DFT results

MS0 gives ordered Sn0.25Si0.25Ge0.5 in Pmm2 (at 3 GPa) a volume of 23.9 Å³ per atom. PET-MAD-S 1.6 (machine-learned potential) gives Cu2InBTe2Se2 in P1 a shear modulus (Hill average) of 28.83 GPa, a Young's modulus (Hill average) of 74.98 GPa, a highest zone-centre vibration of the computed cell of 508.3 cm⁻¹, an energy of mixing from Cu2InBSe4 and Cu2InBTe4 in the I-4 structure of 13.87 meV/atom, a Poisson's ratio (Hill average) of 0.300 and a longitudinal speed of sound in a polycrystal of 4.107 km/s. r²SCAN gives CaO3 in Aea2 (+1.5% biaxial strain in the (001) plane, other dimensions held) (remark: without LO-TO splitting) a highest zone-center phonon frequency of 925 cm⁻¹. GGA-PBEsol gives Ir5Pt in P4/mmm a bulk modulus of 367 GPa. r2SCAN+rVV10 predicts that yttrium(III) bromide in C2/m (remark: without LO-TO splitting) has a highest zone-center phonon frequency of 221 cm⁻¹. GGA-PBEsol predicts that Ca3Al2Se6 in R3 has a formation energy of -1.33 eV per atom. optPBE-vdW gives GaB4P4Sb in Imm2 a formation energy of -0.10 eV per atom. LDA predicts that half-Heusler HfPtGe in F-43m has a mean electron effective mass of 1.00 electron masses. GGA-PBEsol gives trigonal barium disilicide in P-3m1 (at 4 GPa) a mean Fermi velocity of 5.851 10⁵ m/s, a Drude plasma energy (mean over directions) of 4.410 eV, a Drude plasma energy (in the basal plane) of 4.762 eV, a Drude plasma energy (along c) of 3.605 eV, a resistivity times mean free path, ρλ (mean over directions) of 17.92 10⁻¹⁶ Ω m² and a resistivity times mean free path, ρλ (in the basal plane) of 15.93 10⁻¹⁶ Ω m². GGA-PBEsol gives InSb2GaAlAs5 in Cm a mean distance from In to its 4 nearest neighbours of 2.657 Å and a mean distance from Sb to its 4 nearest neighbours of 2.781 Å. r2SCAN+rVV10 predicts that Ge3S2Se4 in P3m1 has a formation energy of -0.22 eV per atom. WC predicts that Mg2ScCu in F-43m has a calculated band gap of 0.00 eV. r²SCAN predicts that ScAl4As5 in I-4 has a formation energy of -0.69 eV per atom. HSE predicts that LaYBi2 in R-3m has an elastic constant C33 of 82.64 GPa, an elastic constant C44 of 44.61 GPa, a Poisson's ratio (Hill average) of 0.255, a longitudinal speed of sound in a polycrystal of 3.506 km/s, a transverse speed of sound in a polycrystal of 2.011 km/s and an elastic Debye temperature of 205.6 K. HSE06+D3(BJ) predicts that tin sesquioxide in C2/m (+2% biaxial strain in the (001) plane, other dimensions held) has a calculated smallest direct gap of 2.717 eV, an energy relative to the unstrained cell of 6.518 meV/atom and a mean in-plane stress, positive in tension of 3.172 GPa. rev-vdW-DF2 gives Au3N in Pm-3m (remark: without LO-TO splitting) a highest zone-center phonon frequency of 441 cm⁻¹. HSE12 predicts that BaPbSe2 in R-3m has a calculated smallest direct gap of 2.488 eV. r²SCAN predicts that Cs3SeO4H in P-43m has a volume of 25.4 Å³ per atom. HSE gives LiFeTi2O6 in R3 (remark: not the ground state) a formation energy of -2.70 eV per atom. r²SCAN gives ordered Cd0.5Mg0.5S in Pmn2_1 (-1.2% uniaxial strain along [001]) a volume of 23.9 Å³ per atom. r²SCAN predicts that PtSn2 in I4/mcm has a resistivity times mean free path, ρλ (along c) of 16.22 10⁻¹⁶ Ω m². r²SCAN predicts that Ag2CaCl4 in C2/m has a density of 3.639 g/cm³, a mean distance to the nearest neighbour of 2.559 Å, a lattice constant a of 12.12 Å, a lattice constant b of 4.198 Å, a lattice constant c of 7.343 Å and a β of the conventional cell of 103.7 °. r²SCAN predicts that MgZnO2 in P4/nmm (at 1.5 GPa) has a calculated band gap of 2.73 eV. When Mg0.5Zn0.5O (alloy) is measured, the band gap is 4.5 eV (film). HSE gives Ta2AuMg in P4/mmm (remark: without LO-TO splitting) a highest zone-center phonon frequency of 287 cm⁻¹. PET-OMAD-S (machine-learned potential) predicts that Ca4GeTe5 in I4 has an elastic constant C44 of 16.68 GPa, a Poisson's ratio (Hill average) of 0.226, a longitudinal speed of sound in a polycrystal of 3.856 km/s, a transverse speed of sound in a polycrystal of 2.295 km/s and an elastic Debye temperature of 242.4 K. HSE predicts that LaIr5Al2 in I4/mmm has an elastic constant C33 of 335.8 GPa, an elastic constant C44 of 117.4 GPa, a Poisson's ratio (Hill average) of 0.270, a longitudinal speed of sound in a polycrystal of 4.858 km/s, a transverse speed of sound in a polycrystal of 2.728 km/s and an elastic Debye temperature of 362.9 K. HSE predicts that CaZnTeO5 in C2/c has a calculated band gap of 3.87 eV. r²SCAN predicts that AuPd3 in I4/mmm (on the lattice of AuCu3) has a calculated band gap of 0.00 eV. GGA-PBEsol gives Y4Sn2N in I4/mmm a volume of 24.3 Å³ per atom. HSE12s gives MoAgZn2 in P4/mmm a density of states within about 0.2 eV of the Fermi level of 0.261 states/eV per atom and a mean Fermi velocity of 8.599 10⁵ m/s. HSE predicts that ordered SnZnS1.5Se0.5 in P3m1 has a volume of 27.7 Å³ per atom. r²SCAN gives CdGa2Se2Te2 in C2 (remark: without LO-TO splitting) a highest zone-center phonon frequency of 236 cm⁻¹.